Simulation summary

ZnNi5 (R32) / MS-B86bl (remark: doubtful: it includes the strain energy of another functional's geometry) / energy relative to the Cmmm structure 43.20 meV/atom
AuZn5 (F-43m) / LDA (remark: doubtful: it includes the strain energy of another functional's geometry) / energy relative to the Cmmm structure 67.91 meV/atom
U3O8 (Cmmm), initialized in the C222 phase / PBEsol+SOC / energy relative to the Cmmm structure 0.00 meV/atom
VW (R-3m) / MACE-MPA-0 (machine-learned potential) / energy relative to the Cmmm structure 363.9 meV/atom
SrLaVO4 (Cmcm) / SevenNet-0 (machine-learned potential) / energy relative to the Cmmm structure 2.95 meV/atom
Ti3Mo5 (Pbam) / optB88-vdW (remark: doubtful: it includes the strain energy of another functional's geometry) / energy relative to the Cmmm structure 43.50 meV/atom
CuAu-I ordered InGaAs2 / PBEsol / energy relative to the Cmmm structure -377.4 meV/atom
La4PTe3 (I4/mmm) / HSE06 (remark: doubtful: it includes the strain energy of another functional's geometry) / energy relative to the Cmmm structure 44.31 meV/atom
CrCo5 (P4/mmm) / PBEsol (remark: doubtful) / energy relative to the Cmmm structure 14.16 meV/atom
Zr2FeRh (P4/mmm) / mBEEF (remark: doubtful: it includes the strain energy of another functional's geometry) / energy relative to the Cmmm structure -7.63 meV/atom
Zr5Tl (Amm2) / RPA@r2SCAN / energy relative to the Cmmm structure 59.18 meV/atom